Rb2Pd2Hg [R-3m]
functional: r2SCAN+rVV10
ε″ (interband, 3 eV): 3.0
ε″ (interband, 5 eV): 1.9

ordered Sr$_2$Sb$_{0.5}$As$_{0.5}$ [P4/mmm]
functional: r2SCAN+rVV10
Sb 5s orbital occupancy per atom: 1.8
centroid of the occupied Sb 5s PDOS (E$_F$ = 0): -9.68 eV
Sb 5p orbital occupancy per atom: 4.9
centroid of the occupied Sb 5p PDOS (E$_F$ = 0): -2.82 eV
As 4s orbital occupancy per atom: 1.8
centroid of the occupied As 4s PDOS (E$_F$ = 0): -10.95 eV

FeInAlF$_6$ [C2]
functional: r2SCAN+U
average spin moment m$_s$ per Fe site including the moments it induces: 4 μB

Pt$_2$BiTe [P-3m1]
functional: r2SCAN+rVV10
V$_{zz}$ at the Bi nucleus: 21.6 ×10²¹ V/m²
EFG asymmetry (Bi): 0.00
magnitude of C$_Q$(Bi): 220 MHz
highest Bi NQR frequency: 36.7 MHz
V$_{zz}$ at the Te nucleus: -22.0 ×10²¹ V/m²
EFG asymmetry (Te): 0.00

C$_{11}$H$_{13}$BrO [P2$_1$]
functional: r2SCAN+rVV10
hole effective mass along [010]: 2.4 m₀
m$_h$* (∥ a): 3.6 m₀

Y$_2$Ni$_{15}$Ru$_2$ [R-3m]
functional: r2SCAN
N_4d(E$_F$) of Y in states/(eV·Y atom): 0.33
N_3d(E$_F$) of Ni in states/(eV·Ni atom): 0.94
N_4d(E$_F$) of Ru in states/(eV·Ru atom): 0.97

Sc$_{13}$Ag$_2$ [P-1]
functional: r2SCAN
average volume per atom: 23.6 A^3/atom

SrBSe$_3$ [P2$_1$/c]
functional: r2SCAN+rVV10 shifted to the HSE06 gap
RI (λ = 589 nm, ⊥ ab plane): 2.49
index of refraction for a-polarized light (589 nm): 2.73
b-axis refractive index at 589 nm: 4.36